Calculated properties

full-Heusler Fe2TiSn (110) by DFT (r2SCAN) => work function 4.5 eV
RhPd2Be3 (0001) (P-3m1) by DFT (r2SCAN) => work function 4.5 eV